DFT results

| crystal | symmetry | case | theory | density of states within about 0.4 eV of the Fermi level [states/eV per atom] |
|---|---|---|---|---|
| Nb2RuPd5 | Pbam | neutral N interstitial, 32-atom cell | r2SCAN | 0.492 |
| cubic Sc3GaO | Pm-3m | S(O), substitution level 1/7 | HSE06 | 0.525 |